Computed values

When holes in trigonal ZrP2O6F2 (P-3m1, trigonal) is calculated with r2SCAN + SOC, the S (600 K, doping 1e+18 cm⁻³) is 717 μV K⁻¹, the S (600 K, doping 1e+19 cm⁻³) is 518 μV K⁻¹, the S (600 K, doping 1e+20 cm⁻³) is 320 μV K⁻¹ and the S (600 K, doping 1e+21 cm⁻³) is 127 μV K⁻¹.

We ran r2SCAN + SOC on electrons in X2-Lu2SiO5 (C2/c) and found that its S (600 K, doping 1e+18 cm⁻³) is -488 μV K⁻¹, its S (600 K, doping 1e+19 cm⁻³) is -292 μV K⁻¹ and its S (600 K, doping 1e+20 cm⁻³) is -120 μV K⁻¹.

We ran HSE06 + SOC on negative charge carriers (e⁻) in monoclinic MgPTe3 (C2/m, monoclinic) and found that its S (600 K, doping 1e+18 cm⁻³) is -591 μV K⁻¹, its S (600 K, doping 1e+19 cm⁻³) is -395 μV K⁻¹, its S (600 K, doping 1e+20 cm⁻³) is -212 μV K⁻¹ and its S (600 K, doping 1e+21 cm⁻³) is -73 μV K⁻¹.

When holes in monoclinic calcium metavanadate (C2/m, monoclinic) is calculated with r2SCAN + SOC, the S (600 K, doping 1e+18 cm⁻³) is 818 μV K⁻¹, the S (600 K, doping 1e+19 cm⁻³) is 619 μV K⁻¹, the S (600 K, doping 1e+20 cm⁻³) is 421 μV K⁻¹ and the S (600 K, doping 1e+21 cm⁻³) is 223 μV K⁻¹.

We ran HSE06 + SOC on holes in La5AgS8 (I-4) and found that its S (600 K, doping 1e+18 cm⁻³) is 680 μV K⁻¹, its S (600 K, doping 1e+19 cm⁻³) is 482 μV K⁻¹, its S (600 K, doping 1e+20 cm⁻³) is 284 μV K⁻¹ and its S (600 K, doping 1e+21 cm⁻³) is 90 μV K⁻¹.

When holes in NaHgCl3 (Pnma) is calculated with r2SCAN + SOC, the S (600 K, doping 1e+18 cm⁻³) is 724 μV K⁻¹, the S (600 K, doping 1e+19 cm⁻³) is 526 μV K⁻¹, the S (600 K, doping 1e+20 cm⁻³) is 328 μV K⁻¹ and the S (600 K, doping 1e+21 cm⁻³) is 143 μV K⁻¹.

We ran HSE06 + SOC on negative charge carriers (e⁻) in monoclinic CsGaHP3O10 (C2, monoclinic) and found that its S (600 K, doping 1e+18 cm⁻³) is -490 μV K⁻¹, its S (600 K, doping 1e+19 cm⁻³) is -295 μV K⁻¹ and its S (600 K, doping 1e+20 cm⁻³) is -121 μV K⁻¹.

We ran HSE06 + SOC on negative charge carriers (e⁻) in rhombohedral Y3O3S (R-3, rhombohedral) and found that its S (600 K, doping 1e+18 cm⁻³) is -582 μV K⁻¹, its S (600 K, doping 1e+19 cm⁻³) is -386 μV K⁻¹, its S (600 K, doping 1e+20 cm⁻³) is -202 μV K⁻¹ and its S (600 K, doping 1e+21 cm⁻³) is -59 μV K⁻¹.

We ran r2SCAN + SOC on holes in monoclinic Cu2HgGeSeS3 (Cm, monoclinic) (remark: The undoped crystal's own electrons and holes change the coefficient by 10 μV/K or more up to 10¹⁸ per cm³ at 300 K, up to 10¹⁹ at 600 K and up to 10²⁰ at 900 K, and the second set's often at heavier doping and lower temperature too. Those values, of which some even have their sign reversed, hang on the gap, and on giving electrons and holes the same relaxation time. r2SCAN usually makes a gap too narrow. HSE06 gives these bands a gap of 0.95 eV) and found that its S (600 K, doping 1e+18 cm⁻³) is -94 μV K⁻¹, its S (600 K, doping 1e+19 cm⁻³) is 278 μV K⁻¹, its S (600 K, doping 1e+20 cm⁻³) is 294 μV K⁻¹ and its S (600 K, doping 1e+21 cm⁻³) is 132 μV K⁻¹.

When holes in rhombohedral strontium nitride chloride (R-3m, rhombohedral) is calculated with HSE06 + SOC (remark: The holes are so heavy that they may hop rather than move in bands, which the calculation assumes), the S (600 K, doping 1e+18 cm⁻³) is 941 μV K⁻¹, the S (600 K, doping 1e+19 cm⁻³) is 743 μV K⁻¹, the S (600 K, doping 1e+20 cm⁻³) is 545 μV K⁻¹ and the S (600 K, doping 1e+21 cm⁻³) is 348 μV K⁻¹.

We ran HSE06 + SOC on holes in Bi4MgO8 (P-1) and found that its S (600 K, doping 1e+18 cm⁻³) is 719 μV K⁻¹, its S (600 K, doping 1e+19 cm⁻³) is 521 μV K⁻¹, its S (600 K, doping 1e+20 cm⁻³) is 326 μV K⁻¹ and its S (600 K, doping 1e+21 cm⁻³) is 144 μV K⁻¹.

When negative charge carriers (e⁻) in orthorhombic SrLaAgSeS2 (Cmcm, orthorhombic) is calculated with HSE06 + SOC, the S (600 K, doping 1e+18 cm⁻³) is -586 μV K⁻¹, the S (600 K, doping 1e+19 cm⁻³) is -389 μV K⁻¹, the S (600 K, doping 1e+20 cm⁻³) is -199 μV K⁻¹ and the S (600 K, doping 1e+21 cm⁻³) is -64 μV K⁻¹.

We ran r2SCAN + SOC on holes in tetragonal tantalum arsenide (I41md, tetragonal) (remark: The undoped crystal's own electrons and holes change the coefficient by 10 μV/K or more up to 10²⁰ per cm³ at 300 K, up to 10²⁰ at 600 K and up to 10²¹ at 900 K, and the second set's often at heavier doping and lower temperature too. Those values, of which some even have their sign reversed, hang on the overlap, and on giving electrons and holes the same relaxation time. r2SCAN can close a real gap. HSE06 gives these bands no gap) and found that its S (600 K, doping 1e+18 cm⁻³) is -16 μV K⁻¹, its S (600 K, doping 1e+19 cm⁻³) is -12 μV K⁻¹, its S (600 K, doping 1e+20 cm⁻³) is 30 μV K⁻¹ and its S (600 K, doping 1e+21 cm⁻³) is 55 μV K⁻¹.

We ran r2SCAN + SOC on negative charge carriers (e⁻) in triclinic C8H5N4NaO4 (P-1, triclinic) (remark: The electrons are so heavy that they may hop rather than move in bands, which the calculation assumes) and found that its S (600 K, doping 1e+18 cm⁻³) is -726 μV K⁻¹, its S (600 K, doping 1e+19 cm⁻³) is -528 μV K⁻¹, its S (600 K, doping 1e+20 cm⁻³) is -329 μV K⁻¹ and its S (600 K, doping 1e+21 cm⁻³) is -126 μV K⁻¹.

When holes in tetragonal Ag2MgGeO4 (I-4, tetragonal) is calculated with r2SCAN + SOC (remark: The undoped crystal's own electrons and holes change the coefficient by 10 μV/K or more up to 10¹⁸ per cm³ at 600 K and up to 10²⁰ at 900 K, and the second set's often at heavier doping and lower temperature too. Those values, of which some even have their sign reversed, hang on the gap, and on giving electrons and holes the same relaxation time. r2SCAN usually makes a gap too narrow. HSE06 gives these bands a gap of 1.93 eV), the S (600 K, doping 1e+18 cm⁻³) is 631 μV K⁻¹, the S (600 K, doping 1e+19 cm⁻³) is 617 μV K⁻¹, the S (600 K, doping 1e+20 cm⁻³) is 421 μV K⁻¹ and the S (600 K, doping 1e+21 cm⁻³) is 222 μV K⁻¹.

When holes in triclinic Ba5Ti2N6 (P-1, triclinic) is calculated with HSE06 + SOC, the S (600 K, doping 1e+18 cm⁻³) is 753 μV K⁻¹, the S (600 K, doping 1e+19 cm⁻³) is 555 μV K⁻¹, the S (600 K, doping 1e+20 cm⁻³) is 356 μV K⁻¹ and the S (600 K, doping 1e+21 cm⁻³) is 156 μV K⁻¹.

We ran HSE06 + SOC on holes in TiSnO4 (I-4m2) and found that its S (600 K, doping 1e+18 cm⁻³) is 808 μV K⁻¹, its S (600 K, doping 1e+19 cm⁻³) is 610 μV K⁻¹, its S (600 K, doping 1e+20 cm⁻³) is 412 μV K⁻¹ and its S (600 K, doping 1e+21 cm⁻³) is 216 μV K⁻¹.

We ran r2SCAN + SOC on holes in orthorhombic sodium magnesium hydride (Pnma, orthorhombic) and found that its S (600 K, doping 1e+18 cm⁻³) is 656 μV K⁻¹, its S (600 K, doping 1e+19 cm⁻³) is 458 μV K⁻¹, its S (600 K, doping 1e+20 cm⁻³) is 271 μV K⁻¹ and its S (600 K, doping 1e+21 cm⁻³) is 142 μV K⁻¹.

We ran HSE06 + SOC on electrons in Ga2GeSe (I-42d) and found that its S (600 K, doping 1e+18 cm⁻³) is -256 μV K⁻¹, its S (600 K, doping 1e+19 cm⁻³) is -116 μV K⁻¹ and its S (600 K, doping 1e+20 cm⁻³) is -124 μV K⁻¹.

We ran r2SCAN + SOC on holes in orthorhombic Mg2InVN4 (Pmn21, orthorhombic) and found that its S (600 K, doping 1e+18 cm⁻³) is 750 μV K⁻¹, its S (600 K, doping 1e+19 cm⁻³) is 552 μV K⁻¹, its S (600 K, doping 1e+20 cm⁻³) is 355 μV K⁻¹ and its S (600 K, doping 1e+21 cm⁻³) is 166 μV K⁻¹.

When holes in rhombohedral BaSeF6 (R-3m, rhombohedral) is calculated with HSE06 + SOC, the S (600 K, doping 1e+18 cm⁻³) is 762 μV K⁻¹, the S (600 K, doping 1e+19 cm⁻³) is 564 μV K⁻¹, the S (600 K, doping 1e+20 cm⁻³) is 366 μV K⁻¹ and the S (600 K, doping 1e+21 cm⁻³) is 176 μV K⁻¹.

When holes in CaZnOS (P63mc) is calculated with r2SCAN + SOC, the S (600 K, doping 1e+18 cm⁻³) is 662 μV K⁻¹, the S (600 K, doping 1e+19 cm⁻³) is 465 μV K⁻¹, the S (600 K, doping 1e+20 cm⁻³) is 272 μV K⁻¹ and the S (600 K, doping 1e+21 cm⁻³) is 112 μV K⁻¹.

We ran r2SCAN + SOC on holes in KPb2Br5 (I4/mcm) and found that its S (600 K, doping 1e+18 cm⁻³) is 771 μV K⁻¹, its S (600 K, doping 1e+19 cm⁻³) is 573 μV K⁻¹, its S (600 K, doping 1e+20 cm⁻³) is 374 μV K⁻¹ and its S (600 K, doping 1e+21 cm⁻³) is 174 μV K⁻¹.

We ran r2SCAN + SOC on negative charge carriers (e⁻) in chalcopyrite AGSe and found that its S (600 K, doping 1e+18 cm⁻³) is -300 μV K⁻¹, its S (600 K, doping 1e+19 cm⁻³) is -130 μV K⁻¹ and its S (600 K, doping 1e+20 cm⁻³) is -42 μV K⁻¹.

We ran HSE06 + SOC on electrons in RbLiBr2 (Cmcm) and found that its S (600 K, doping 1e+18 cm⁻³) is -457 μV K⁻¹, its S (600 K, doping 1e+19 cm⁻³) is -263 μV K⁻¹ and its S (600 K, doping 1e+20 cm⁻³) is -100 μV K⁻¹.

When holes in orthorhombic BaGa2B2O7 (Cmcm, orthorhombic) is calculated with HSE06 + SOC, the S (600 K, doping 1e+18 cm⁻³) is 794 μV K⁻¹, the S (600 K, doping 1e+19 cm⁻³) is 596 μV K⁻¹, the S (600 K, doping 1e+20 cm⁻³) is 397 μV K⁻¹ and the S (600 K, doping 1e+21 cm⁻³) is 199 μV K⁻¹.

We ran HSE06 + SOC on holes in monoclinic Au2AsP2 (C2/m, monoclinic) and found that its S (600 K, doping 1e+18 cm⁻³) is -25 μV K⁻¹, its S (600 K, doping 1e+19 cm⁻³) is 23 μV K⁻¹, its S (600 K, doping 1e+20 cm⁻³) is 136 μV K⁻¹ and its S (600 K, doping 1e+21 cm⁻³) is 49 μV K⁻¹.

We ran r2SCAN + SOC on negative charge carriers (e⁻) in cubic sodium chlorate (remark: The electrons are so heavy that they may hop rather than move in bands, which the calculation assumes) and found that its S (600 K, doping 1e+18 cm⁻³) is -860 μV K⁻¹, its S (600 K, doping 1e+19 cm⁻³) is -662 μV K⁻¹, its S (600 K, doping 1e+20 cm⁻³) is -463 μV K⁻¹ and its S (600 K, doping 1e+21 cm⁻³) is -264 μV K⁻¹.

We ran r2SCAN + SOC on holes in monoclinic C10H8AgClN2 (C2/c, monoclinic) and found that its S (600 K, doping 1e+18 cm⁻³) is 748 μV K⁻¹, its S (600 K, doping 1e+19 cm⁻³) is 549 μV K⁻¹, its S (600 K, doping 1e+20 cm⁻³) is 350 μV K⁻¹ and its S (600 K, doping 1e+21 cm⁻³) is 145 μV K⁻¹.

We ran r2SCAN + SOC on negative charge carriers (e⁻) in orthorhombic hafnium diarsenide (Pnma, orthorhombic) (remark: The undoped crystal's own electrons and holes change the coefficient by 10 μV/K or more up to 10²¹ per cm³ at 300 K, up to 10²¹ at 600 K and up to 10²¹ at 900 K, and the second set's often at heavier doping and lower temperature too. Those values hang on the overlap, and on giving electrons and holes the same relaxation time. r2SCAN can close a real gap) and found that its S (600 K, doping 1e+18 cm⁻³) is -12 μV K⁻¹, its S (600 K, doping 1e+19 cm⁻³) is -13 μV K⁻¹, its S (600 K, doping 1e+20 cm⁻³) is -19 μV K⁻¹ and its S (600 K, doping 1e+21 cm⁻³) is -37 μV K⁻¹.

When electrons in KScO2 (R-3m) is calculated with r2SCAN + SOC, the S (600 K, doping 1e+18 cm⁻³) is -664 μV K⁻¹, the S (600 K, doping 1e+19 cm⁻³) is -466 μV K⁻¹, the S (600 K, doping 1e+20 cm⁻³) is -271 μV K⁻¹ and the S (600 K, doping 1e+21 cm⁻³) is -105 μV K⁻¹.

We ran r2SCAN + SOC on negative charge carriers (e⁻) in tetragonal PrBi2O4Cl (P4/mmm, tetragonal) and found that its S (600 K, doping 1e+18 cm⁻³) is -450 μV K⁻¹, its S (600 K, doping 1e+19 cm⁻³) is -256 μV K⁻¹ and its S (600 K, doping 1e+20 cm⁻³) is -97 μV K⁻¹.